formula & space group & functional & result & experiment \\
\hline
Hf4CS & R3m & r2SCAN meta-GGA & mean atomic volume 18 Å^3/atom & - \\
orthorhombic AcRh & Cmcm, no. 63 & DFT (PBE) & mean atomic volume 26 Å^3/atom & - \\
tetragonal thorium oxysulfide(001) slab & P4/nmm, no. 129 & r2SCAN+rVV10 & ionization potential (same functional as the slab calculation) 6.56 eV; χ (same functional as the slab calculation) 5.10 eV & - \\
tetragonal Ca5Pd2Bi & I4/mcm, no. 140 & DFT-LDA & enthalpy of formation -0.7 eV per atom & - \\
FeOCl-type zirconium nitride iodide & - & r2SCAN+D4 & net magnetic moment μ 0.0 Bohr magnetons per atom & - \\
Y2W3O12 & R32 & HSE06 hybrid DFT & computed band gap Eg 6.1 eV & - \\
UO2Br2 & Pmna & r2SCAN+rVV10 & mean atomic volume 25 Å^3/atom & - \\
cubic calcium polonide & Fm-3m, no. 225 & r2SCAN+rVV10 & volumetric mass density 6.02 g/cc; energy above the lowest-energy combination of other phases -429 meV atom⁻¹; energy of cohesion 3.96 eV per atom & density = 6.04 g/cm³ (halite type) \\